First-principles data

Calculations on tetragonal TaNbAu (P4/nmm, no. 129) with DFT-PBEsol yield an in-plane ρλ product of 9.864 10⁻¹⁶ Ω m², a ρλ figure of merit for c-axis transport of 12.84 10⁻¹⁶ Ω m², a Hill-averaged Poisson ratio of 0.379, a polycrystalline longitudinal sound velocity of 4.299 km s⁻¹, a shear sound speed (polycrystalline) of 1.898 km s⁻¹ and a Debye temperature from elastic wave velocities of 246.5 K.
With DFT-r2SCAN, we obtain for MoSi2-type Zr2Pd (I4/mmm) an in-plane ρλ product of 12.37 10⁻¹⁶ Ω m² and a ρλ figure of merit for c-axis transport of 13.99 10⁻¹⁶ Ω m².
Calculations on body-centered cubic Nb (-2% (001) biaxial strain) with DFT-r2SCAN yield an in-plane ρλ product of 3.852 10⁻¹⁶ Ω m², a ρλ figure of merit for c-axis transport of 4.004 10⁻¹⁶ Ω m², a total energy per atom referenced to zero strain of 11.51 meV/atom and an average in-plane stress (tensile positive) of -5.161 GPa.
Calculations on trigonal Lu3GeS2 (P-3m1, no. 164) with DFT-PBEsol yield an in-plane ρλ product of 17.78 10⁻¹⁶ Ω m², a ρλ figure of merit for c-axis transport of 25.92 10⁻¹⁶ Ω m², a Hill-averaged Poisson ratio of 0.240, a polycrystalline longitudinal sound velocity of 4.191 km s⁻¹, a shear sound speed (polycrystalline) of 2.452 km s⁻¹ and a Debye temperature from elastic wave velocities of 297.3 K.
With DFT-PBEsol, we obtain for hexagonal La2Pd2SnAs (P-6m2, no. 187) an in-plane ρλ product of 24.03 10⁻¹⁶ Ω m², a ρλ figure of merit for c-axis transport of 25.15 10⁻¹⁶ Ω m², a Hill-averaged Poisson ratio of 0.336, a polycrystalline longitudinal sound velocity of 4.048 km s⁻¹, a shear sound speed (polycrystalline) of 2.011 km s⁻¹ and a Debye temperature from elastic wave velocities of 235.0 K.
With DFT-r2SCAN, we obtain for tetragonal ZrPt2Cu (I4/mmm, no. 139) (same cell size and shape as TiPt2Cu) an in-plane ρλ product of 18.83 10⁻¹⁶ Ω m² and a ρλ figure of merit for c-axis transport of 7.867 10⁻¹⁶ Ω m².
With DFT-PBEsol, we obtain for PdSe (P42/mmc) (at 6 GPa) an in-plane ρλ product of 67.99 10⁻¹⁶ Ω m² and a ρλ figure of merit for c-axis transport of 34.91 10⁻¹⁶ Ω m².
Calculations on Sn2AsSe (R-3m) with DFT-PBEsol yield an in-plane ρλ product of 9.761 10⁻¹⁶ Ω m² and a ρλ figure of merit for c-axis transport of 11.36 10⁻¹⁶ Ω m².
Calculations on RhNiSb (P4/nmm) with DFT-PBEsol yield an in-plane ρλ product of 27.89 10⁻¹⁶ Ω m², a ρλ figure of merit for c-axis transport of 39.17 10⁻¹⁶ Ω m², a Hill-averaged Poisson ratio of 0.383, a polycrystalline longitudinal sound velocity of 4.889 km s⁻¹, a shear sound speed (polycrystalline) of 2.129 km s⁻¹ and a Debye temperature from elastic wave velocities of 290.0 K.
Calculations on tetragonal ZrTiC2 (P4/mmm, no. 123) with DFT-PBEsol yield an in-plane ρλ product of 27.24 10⁻¹⁶ Ω m² and a ρλ figure of merit for c-axis transport of 24.77 10⁻¹⁶ Ω m².
Calculations on tetragonal CaScSb (P4/nmm, no. 129) with DFT-PBEsol yield an in-plane ρλ product of 21.60 10⁻¹⁶ Ω m², a ρλ figure of merit for c-axis transport of 29.07 10⁻¹⁶ Ω m², a Hill-averaged Poisson ratio of 0.244, a polycrystalline longitudinal sound velocity of 4.677 km s⁻¹, a shear sound speed (polycrystalline) of 2.721 km s⁻¹ and a Debye temperature from elastic wave velocities of 302.1 K.
Calculations on trigonal Ca2Au3 (P-3m1, no. 164) with DFT-PBEsol yield an in-plane ρλ product of 20.71 10⁻¹⁶ Ω m², a ρλ figure of merit for c-axis transport of 16.70 10⁻¹⁶ Ω m², a Hill-averaged Poisson ratio of 0.414, a polycrystalline longitudinal sound velocity of 2.677 km s⁻¹, a shear sound speed (polycrystalline) of 1.028 km s⁻¹ and a Debye temperature from elastic wave velocities of 119.9 K.
Calculations on rhombohedral Nb2GaC (R3m, no. 160) with DFT-PBEsol yield an in-plane ρλ product of 9.849 10⁻¹⁶ Ω m² and a ρλ figure of merit for c-axis transport of 41.52 10⁻¹⁶ Ω m².
With DFT-PBEsol, we obtain for tetragonal Zr2Cd (I4/mmm, no. 139) an in-plane ρλ product of 12.13 10⁻¹⁶ Ω m² and a ρλ figure of merit for c-axis transport of 15.27 10⁻¹⁶ Ω m².
With DFT-PBEsol, we obtain for GaAl2N2As (I-4m2) an in-plane ρλ product of 24.97 10⁻¹⁶ Ω m², a ρλ figure of merit for c-axis transport of 420.6 10⁻¹⁶ Ω m², a Hill-averaged Poisson ratio of 0.314, a HV (empirical estimate) of 8.473 GPa, a polycrystalline longitudinal sound velocity of 6.824 km s⁻¹ and a shear sound speed (polycrystalline) of 3.553 km s⁻¹.
Calculations on tetragonal MgSc2CSb (P4/mmm, no. 123) with DFT-PBEsol yield an in-plane ρλ product of 21.11 10⁻¹⁶ Ω m², a ρλ figure of merit for c-axis transport of 16.55 10⁻¹⁶ Ω m², a Hill-averaged Poisson ratio of 0.196, a polycrystalline longitudinal sound velocity of 6.509 km s⁻¹, a shear sound speed (polycrystalline) of 4.001 km s⁻¹ and a Debye temperature from elastic wave velocities of 505.3 K.
Calculations on tetragonal Ti3Cu2Al (P4/mmm, no. 123) with DFT-PBEsol yield an in-plane ρλ product of 7.373 10⁻¹⁶ Ω m², a ρλ figure of merit for c-axis transport of 21.19 10⁻¹⁶ Ω m², a Hill-averaged Poisson ratio of 0.319, a polycrystalline longitudinal sound velocity of 6.023 km s⁻¹, a shear sound speed (polycrystalline) of 3.106 km s⁻¹ and a Debye temperature from elastic wave velocities of 425.4 K.
Calculations on cubic Mo (Im-3m, no. 229) (ε_[001] = +1.5%, uniaxial) with DFT-r2SCAN yield an in-plane ρλ product of 6.272 10⁻¹⁶ Ω m², a ρλ figure of merit for c-axis transport of 6.292 10⁻¹⁶ Ω m², a total energy per atom referenced to zero strain of 4.436 meV/atom and a σ_uniaxial (tensile > 0) of 6.024 GPa.
With DFT-PBEsol, we obtain for tetragonal PdNiCu4 (P4/mmm, no. 123) an in-plane ρλ product of 7.000 10⁻¹⁶ Ω m², a Hill-averaged Poisson ratio of 0.367, a polycrystalline longitudinal sound velocity of 5.078 km s⁻¹, a shear sound speed (polycrystalline) of 2.328 km s⁻¹ and a Debye temperature from elastic wave velocities of 343.8 K.
With DFT-PBEsol, we obtain for tetragonal MoPtNi2 (I4/mmm, no. 139) an in-plane ρλ product of 6.435 10⁻¹⁶ Ω m², a ρλ figure of merit for c-axis transport of 23.85 10⁻¹⁶ Ω m², a Hill-averaged Poisson ratio of 0.327, a polycrystalline longitudinal sound velocity of 5.551 km s⁻¹, a shear sound speed (polycrystalline) of 2.812 km s⁻¹ and a Debye temperature from elastic wave velocities of 402.3 K.
Calculations on MgYPt2 (P4/mmm) with DFT-PBEsol yield an in-plane ρλ product of 12.59 10⁻¹⁶ Ω m², a ρλ figure of merit for c-axis transport of 25.99 10⁻¹⁶ Ω m², a Hill-averaged Poisson ratio of 0.350, a polycrystalline longitudinal sound velocity of 3.981 km s⁻¹, a shear sound speed (polycrystalline) of 1.910 km s⁻¹ and a Debye temperature from elastic wave velocities of 243.3 K.
Calculations on hexagonal ScSb (P63/mmc, no. 194) (under 1 GPa) with DFT-r2SCAN yield an in-plane ρλ product of 48.55 10⁻¹⁶ Ω m² and a ρλ figure of merit for c-axis transport of 71.44 10⁻¹⁶ Ω m².
Calculations on tetragonal Sc2AlGa (P4/mmm, no. 123) with DFT-r2SCAN yield an in-plane ρλ product of 19.00 10⁻¹⁶ Ω m² and a ρλ figure of merit for c-axis transport of 18.87 10⁻¹⁶ Ω m².
With DFT-PBEsol, we obtain for PtLi2In (P4/mmm) (on the lattice of PtAu2In) an in-plane ρλ product of 10.55 10⁻¹⁶ Ω m² and a ρλ figure of merit for c-axis transport of 12.27 10⁻¹⁶ Ω m².
Calculations on TiCu2Ir (P4mm) (on the lattice of TiCu2Al) with DFT-r2SCAN yield an in-plane ρλ product of 11.13 10⁻¹⁶ Ω m² and a ρλ figure of merit for c-axis transport of 10.20 10⁻¹⁶ Ω m².
With DFT-PBEsol, we obtain for tetragonal MgPd2Ag (P4/mmm, no. 123) (same cell size and shape as MgPd2Zn) an in-plane ρλ product of 11.73 10⁻¹⁶ Ω m² and a ρλ figure of merit for c-axis transport of 10.29 10⁻¹⁶ Ω m².
With DFT-r2SCAN, we obtain for tetragonal ZrAl2Si (I4/mmm, no. 139) an in-plane ρλ product of 14.57 10⁻¹⁶ Ω m² and a ρλ figure of merit for c-axis transport of 10.82 10⁻¹⁶ Ω m².
Calculations on hexagonal CaAuSi (P-6m2, no. 187) (same cell size and shape as SrAuSi) with DFT-r2SCAN yield an in-plane ρλ product of 12.31 10⁻¹⁶ Ω m² and a ρλ figure of merit for c-axis transport of 27.80 10⁻¹⁶ Ω m².
With DFT-PBEsol, we obtain for tetragonal TiRh3In2 (P4/mmm, no. 123) an in-plane ρλ product of 24.98 10⁻¹⁶ Ω m², a ρλ figure of merit for c-axis transport of 10.38 10⁻¹⁶ Ω m², a Hill-averaged Poisson ratio of 0.345, a polycrystalline longitudinal sound velocity of 5.065 km s⁻¹, a shear sound speed (polycrystalline) of 2.463 km s⁻¹ and a Debye temperature from elastic wave velocities of 328.9 K.
With DFT-r2SCAN, we obtain for tetragonal WP (I41md, no. 109) an in-plane ρλ product of 11.13 10⁻¹⁶ Ω m², a ρλ figure of merit for c-axis transport of 9.373 10⁻¹⁶ Ω m² and a relative energy E_rel (reference: Pnma structure) of 11.41 meV/atom.
With DFT-PBEsol, we obtain for trigonal Ir3Si2 (P-3m1, no. 164) an in-plane ρλ product of 11.95 10⁻¹⁶ Ω m², a ρλ figure of merit for c-axis transport of 15.45 10⁻¹⁶ Ω m², a Hill-averaged Poisson ratio of 0.315, a polycrystalline longitudinal sound velocity of 5.278 km s⁻¹, a shear sound speed (polycrystalline) of 2.743 km s⁻¹ and a Debye temperature from elastic wave velocities of 379.1 K.
Calculations on trigonal PdAu (P-3m1, no. 164) with DFT-PBEsol yield an in-plane ρλ product of 7.338 10⁻¹⁶ Ω m² and a ρλ figure of merit for c-axis transport of 14.27 10⁻¹⁶ Ω m².